When hcp Ru(11-20) with one adsorbed N atom per cell (80 Å² surface cell) is calculated with r2SCAN (remark: not checked against measurements), the fraction of reflected electrons that keep their in-plane wavevector is 0.68 and the fraction of electrons reflected into another band is 0.51.